{"formula": "cubic GeOTi3", "sg": "Pm-3m, cubic", "xc": "SevenNet-0 (machine-learned potential)", "polycrystalline P-wave velocity [km/s]": 6.197, "speed of sound (shear waves, polycrystal) [km/s]": 3.127, "θD from the mean sound velocity [K]": 440.6}
{"formula": "cubic AsBiIn2Zr12", "sg": "Fm-3, cubic", "xc": "PET-MAD-S 1.6 (machine-learned potential)", "polycrystalline P-wave velocity [km/s]": 4.632, "speed of sound (shear waves, polycrystal) [km/s]": 2.613, "θD from the mean sound velocity [K]": 307.9}
{"formula": "cubic CuNi4Sc", "sg": "F-43m, cubic", "xc": "SevenNet-l3i5 (machine-learned potential)", "polycrystalline P-wave velocity [km/s]": 6.279, "speed of sound (shear waves, polycrystal) [km/s]": 3.168, "θD from the mean sound velocity [K]": 454.8}
{"formula": "cubic Fe4IrTi", "sg": "F-43m, cubic", "xc": "MACE-MPA-0 (machine-learned potential)", "polycrystalline P-wave velocity [km/s]": 5.030, "speed of sound (shear waves, polycrystal) [km/s]": 2.903, "θD from the mean sound velocity [K]": 409.9}
{"formula": "Mn7Fe", "sg": "Fm-3m", "xc": "MACE-MPA-0 (machine-learned potential)", "polycrystalline P-wave velocity [km/s]": 5.067, "speed of sound (shear waves, polycrystal) [km/s]": 2.732, "θD from the mean sound velocity [K]": 407.1}
{"formula": "TaNbCo6", "sg": "Pmm2", "xc": "DFT-PBEsol", "polycrystalline P-wave velocity [km/s]": 5.771, "speed of sound (shear waves, polycrystal) [km/s]": 3.131, "θD from the mean sound velocity [K]": 458.4}
{"formula": "cubic Mn3Sn", "sg": "Pm-3n, cubic", "xc": "PET-OMat-S (machine-learned potential)", "remark": "not the ground state", "polycrystalline P-wave velocity [km/s]": 3.462, "speed of sound (shear waves, polycrystal) [km/s]": 1.693, "θD from the mean sound velocity [K]": 229.7}
{"formula": "cubic AgAlLiSc", "sg": "F-43m, cubic", "xc": "DFT-HSE06", "polycrystalline P-wave velocity [km/s]": 5.750, "speed of sound (shear waves, polycrystal) [km/s]": 3.446, "θD from the mean sound velocity [K]": 442.0}
{"formula": "cubic CuSbSn", "sg": "F-43m, cubic", "xc": "vdW-DF-cx", "polycrystalline P-wave velocity [km/s]": 3.383, "speed of sound (shear waves, polycrystal) [km/s]": 1.279, "θD from the mean sound velocity [K]": 151.0}
{"formula": "rhombohedral ordered YTe0.5S0.5", "sg": "R3m, rhombohedral", "xc": "DFT-PBEsol", "polycrystalline P-wave velocity [km/s]": 5.069, "speed of sound (shear waves, polycrystal) [km/s]": 2.927, "θD from the mean sound velocity [K]": 335.6}
{"formula": "NaCl-type barium oxide", "experimental value": "longitudinal speed of sound = 4.489 km/s (rock salt, 280 K, adiabatic, Hill average of single-crystal constants, ultrasonic pulse), transverse speed of sound = 2.476 km/s (rock salt, 296 K, adiabatic, Hill average of single-crystal constants, ultrasonic pulse), Debye temperature = 291 K (NaCl type, from elastic constants)", "xc": "PET-OMAD-S (machine-learned potential)", "polycrystalline P-wave velocity [km/s]": 4.503, "speed of sound (shear waves, polycrystal) [km/s]": 2.502, "θD from the mean sound velocity [K]": 301.1}
{"formula": "cubic NbPt2", "sg": "Fd-3m, cubic", "xc": "PET-OMat-S (machine-learned potential)", "polycrystalline P-wave velocity [km/s]": 4.827, "speed of sound (shear waves, polycrystal) [km/s]": 2.539, "θD from the mean sound velocity [K]": 329.8}
{"formula": "cubic FeNSc3", "sg": "Pm-3m, cubic", "xc": "PET-OMat-S (machine-learned potential)", "polycrystalline P-wave velocity [km/s]": 6.559, "speed of sound (shear waves, polycrystal) [km/s]": 3.852, "θD from the mean sound velocity [K]": 496.3}
{"formula": "tetragonal CrHf2Ir", "sg": "P4/mmm, tetragonal", "xc": "DFT-PBEsol", "polycrystalline P-wave velocity [km/s]": 4.246, "speed of sound (shear waves, polycrystal) [km/s]": 2.106, "θD from the mean sound velocity [K]": 276.6}
{"formula": "monoclinic B8FeMn", "sg": "P2/m, monoclinic", "xc": "DFT-PBEsol", "polycrystalline P-wave velocity [km/s]": 11.33, "speed of sound (shear waves, polycrystal) [km/s]": 7.030, "θD from the mean sound velocity [K]": 1202}
{"formula": "cubic Ni3Ta", "sg": "Pm-3m, cubic", "case": "keeping the TaRh3 lattice", "xc": "PET-OMat-S (machine-learned potential)", "polycrystalline P-wave velocity [km/s]": 3.421, "speed of sound (shear waves, polycrystal) [km/s]": 1.629, "θD from the mean sound velocity [K]": 222.5}